Simulation summary

B7InN8 (space group No. 38) by PET-OMAD-S+D3(BJ) (machine-learned potential) -> minimum optical phonon frequency ω_min at the Γ point (imaginary modes negative) -214.5 1/cm
PbSnF2I2 (space group P4mm) by LDA -> minimum optical phonon frequency ω_min at the Γ point (imaginary modes negative) -42.96 1/cm
vacancy-ordered double perovskite rubidium hexachlorotellurate by revPBE+D3(BJ) -> minimum optical phonon frequency ω_min at the Γ point (imaginary modes negative) 21.74 1/cm, average ε∞ 3.235, polarization-averaged long-wavelength refractive index 1.798, ne − no 0.000 [experiment: refractive index = 1.867 (K2PtCl6 type, at 589 nm)]
cubic lead titanate (space group No. 221) by BLYP -> minimum optical phonon frequency ω_min at the Γ point (imaginary modes negative) -212.1 1/cm
ordered Na0.5Li0.5C (space group No. 5) by PET-OMAD-S (machine-learned potential) -> minimum optical phonon frequency ω_min at the Γ point (imaginary modes negative) 57.84 1/cm
AlIn2N2Sb (space group No. 44) by AM05 -> minimum optical phonon frequency ω_min at the Γ point (imaginary modes negative) 64.64 1/cm
NbRuN2Br2 (space group P-6m2) by PET-OMat-S (machine-learned potential) (remark: doubtful: it relaxed to a cell whose proportions differ from the given one's by over 8%) -> minimum optical phonon frequency ω_min at the Γ point (imaginary modes negative) 18.81 1/cm
matlockite-type calcium hydride bromide, +2% biaxial strain parallel to (001), zero out-of-plane strain by revPBE+D3(BJ) (remark: doubtful: it relaxed to a cell whose proportions differ from the given one's by over 8%) -> minimum optical phonon frequency ω_min at the Γ point (imaginary modes negative) 98.13 1/cm
B2InN2P (space group No. 156) by PET-OMAD-S (machine-learned potential) -> minimum optical phonon frequency ω_min at the Γ point (imaginary modes negative) 125.3 1/cm
MnCo7 (space group Pmm2) by MACE-MPA-0 (machine-learned potential) -> minimum optical phonon frequency ω_min at the Γ point (imaginary modes negative) 93.90 1/cm
anatase-type tin dioxide by PBEsol -> minimum optical phonon frequency ω_min at the Γ point (imaginary modes negative) 145.9 1/cm, average ε∞ 4.189 [experiment: SnO2 (rutile, P42/mnm): electronic permittivity = 4 (directional average)]
ordered In0.5Ga0.5Se, freestanding sheet, biaxially strained in plane by +1.5% by PBEsol -> minimum optical phonon frequency ω_min at the Γ point (imaginary modes negative) 44.31 1/cm
Ca4NbS8Sb (space group No. 12) by PET-OMat-S (machine-learned potential) -> minimum optical phonon frequency ω_min at the Γ point (imaginary modes negative) -123.0 1/cm
barium lead tin oxide (Ba2PbSnO6) (space group No. 225), P = 6 GPa by PBEsol (remark: doubtful) -> minimum optical phonon frequency ω_min at the Γ point (imaginary modes negative) -122.1 1/cm
titanium dioxide (space group No. 154), (0001) biaxial strain, ε = -0.8% by GFN1-xTB (tight binding) -> minimum optical phonon frequency ω_min at the Γ point (imaginary modes negative) 31.17 1/cm
copper vanadium oxide (Cu4VO4) (space group No. 82) by PET-OMat-S (machine-learned potential) -> minimum optical phonon frequency ω_min at the Γ point (imaginary modes negative) 87.56 1/cm